{"formula": "Sr2CaI6", "case": "S incorporated on the I sublattice (next to 2 Ca and 1 Sr) in a sheet, 1 out of 18", "xc": "HSE06", "ionization potential [eV]": 7.23}
{"formula": "M-YTaO4", "sg": "C2/c, monoclinic", "case": "(110) facet, film 9.5 angstroms in thickness", "xc": "HSE06", "ionization potential [eV]": 6.23}
{"formula": "tetragonal SnGe4Si", "sg": "I-4m2, tetragonal", "case": "(100) facet, 4.1 Å thick hydrogen-passivated film", "xc": "PBEsol", "ionization potential [eV]": 4.73}
{"formula": "Hf2SnS5Se", "case": "vanadium incorporated on the Hf sublattice (next to 6 S) in a sheet, 1 out of 6", "xc": "HSEsol", "ionization potential [eV]": 6.80}